Calculated properties

the gas-phase dissociative ionization e⁻ + Zn(O2CH)2 → Zn(O2CH) + O2CH⁺ (rearranged) + 2 e⁻ was studied in r2SCAN-D4//ωB97X-D3(BJ) (remark: not checked against measurements), where its thermochemical threshold at 0 K equals 11.98 eV.
Within B2GP-PLYP-D3(BJ)//ωB97X-D3(BJ), the gas-phase dissociative ionization e⁻ + Mo(CO)5(CNMe) → Mo(CO)4(CNMe)⁺ + CO + 2 e⁻ (CNMe: methyl isocyanide) (remark: not checked against measurements) is found to have a thermochemical threshold at 0 K of 9.31 eV.
the gas-phase ion-pair formation e⁻ + SnMeBr2 → SnMeBr⁺ + Br⁻ + e⁻ was studied in r2SCAN-D4//ωB97X-D3(BJ) (remark: not checked against measurements), where its thermochemical threshold at 0 K equals 7.16 eV.
the gas-phase dissociative electron attachment e⁻ + Ga(MeCp)Me2 → Ga(MeCp)Me + CH3⁻ was studied in r2SCAN-D4//ωB97X-D3(BJ) (remark: not checked against measurements), where its thermochemical threshold at 0 K equals 3.04 eV.
Within r2SCAN-D4//ωB97X-D3(BJ), AlH(PH3)⁻ formation by electron attachment to gas-phase AlH2(PH3) with loss of a neutral hydrogen atom (remark: not checked against measurements) is found to have a thermochemical threshold at 0 K of 2.03 eV.
Within CCSD(T)//ωB97X-D3(BJ), the gas-phase dissociative ionization e⁻ + IrO2H → Ir(O)H + O⁺ + 2 e⁻ (remark: not checked against measurements; some of this molecule's thresholds have a large triples correction) is found to have a thermochemical threshold at 0 K of 19.62 eV.
the gas-phase dissociative electron attachment e⁻ + MoF5(NHtBu) → MoF5 + NHtBu⁻ was studied in ωB97M-V//ωB97X-D3(BJ) (remark: not checked against measurements), where its thermochemical threshold at 0 K equals 1.25 eV.
Within PBE0-D3(BJ)//ωB97X-D3(BJ), the gas-phase dissociative ionization e⁻ + Ti(SMe)4 → Ti(SMe)3 + SMe⁺ + 2 e⁻ (remark: not checked against measurements) is found to have a thermochemical threshold at 0 K of 12.05 eV.
Within ωB97M-V//ωB97X-D3(BJ), the gas-phase dissociative electron attachment e⁻ + SnEt4 → SnEt3 + C2H5⁻ (remark: not checked against measurements) is found to have a thermochemical threshold at 0 K of 3.01 eV.
Within ωB97M-V//ωB97X-D3(BJ), the reaction SiF3(SH)(g) + e⁻ → SiF3⁺(g) + SH(g) + 2e⁻ (remark: not checked against measurements) is found to have a thermochemical threshold at 0 K of 13.20 eV.
Within PBE0-D3(BJ)//ωB97X-D3(BJ), the gas-phase dissociative electron attachment e⁻ + MoMeCl5 → MoCl5 + CH3⁻ (remark: not checked against measurements) is found to have a thermochemical threshold at 0 K of 0.47 eV.
the gas-phase dissociative electron attachment e⁻ + ZrCpF → ZrCp⁻ + F was studied in B2GP-PLYP-D3(BJ)//ωB97X-D3(BJ) (remark: not checked against measurements), where its thermochemical threshold at 0 K equals 6.37 eV.
dissociative ionization of gaseous SiF3(O2CH) by electron impact to give SiF3, rearranged O2CH⁺ and 2 outgoing electrons was studied in PBE0-D3(BJ)//ωB97X-D3(BJ) (remark: not checked against measurements), where its thermochemical threshold at 0 K equals 12.78 eV.
the gas-phase dissociative electron attachment e⁻ + GaMe(NH2) → Ga(NH2) + CH3⁻ was studied in ωB97M-V//ωB97X-D3(BJ) (remark: not checked against measurements), where its thermochemical threshold at 0 K equals 1.01 eV.
the gas-phase dissociative ionization e⁻ + Ga(tBu) → Ga⁺ + tBu + 2 e⁻ was studied in CCSD(T)//ωB97X-D3(BJ) (remark: not checked against measurements), where its thermochemical threshold at 0 K equals 8.20 eV.
non-resonant production of the Ca⁺/Cl⁻ ion pair by electron impact on gaseous CaCl was studied in r2SCAN-D4//ωB97X-D3(BJ) (remark: not checked against measurements), where its thermochemical threshold at 0 K equals 6.84 eV.
electron-impact dissociative attachment of MoO2Cl(NH2) gas forming MoO2(NH2) and Cl⁻ was studied in ωB97M-V//ωB97X-D3(BJ) (remark: not checked against measurements), where its thermochemical threshold at 0 K equals 0.61 eV.
the gas-phase ion-pair formation e⁻ + SiMe3(NHSiMe3) → SiMe3⁺ + NHSiMe3⁻ + e⁻ was studied in B2GP-PLYP-D3(BJ)//ωB97X-D3(BJ) (remark: not checked against measurements), where its thermochemical threshold at 0 K equals 9.34 eV.
electron-impact dissociative attachment of TaO2F gas forming TaOF and O⁻ was studied in CCSD(T)//ωB97X-D3(BJ) (remark: not checked against measurements), where its thermochemical threshold at 0 K equals 5.37 eV.
the gas-phase dipolar dissociation e⁻ + ZrCl4(OH2) → ZrCl4⁻ + H2O⁺ + e⁻ was studied in B2GP-PLYP-D3(BJ)//ωB97X-D3(BJ) (remark: not checked against measurements), where its thermochemical threshold at 0 K equals 11.58 eV.
dissociative ionization of gaseous RuS by electron impact to give Ru + S⁺ + 2 e⁻ was studied in r2SCAN-D4//ωB97X-D3(BJ) (remark: not checked against measurements; an atom's spin-orbit lowering may be too small), where its thermochemical threshold at 0 K equals 14.74 eV.
CF2Cl⁻ formation through loss of neutral CF3 in DEA to gaseous C2F5Cl (parent molecule: chloropentafluoroethane) was studied in ωB97M-V//ωB97X-D3(BJ) (remark: not checked against measurements), where its thermochemical threshold at 0 K equals 1.94 eV.
the gas-phase dissociative electron attachment e⁻ + MoO2Br2 → MoOBr2⁻ + O was studied in CCSD(T)//ωB97X-D3(BJ) (remark: not checked against measurements; some of this molecule's thresholds have a large triples correction), where its thermochemical threshold at 0 K equals 3.91 eV.
the gas-phase dissociative electron attachment e⁻ + 1,4-C6H4F2 → C6H3F2⁻ (SMILES Fc1[c]cc(F)cc1) + H (parent molecule: 1,4-difluorobenzene) was studied in B2GP-PLYP-D3(BJ)//ωB97X-D3(BJ) (remark: not checked against measurements), where its thermochemical threshold at 0 K equals 2.91 eV.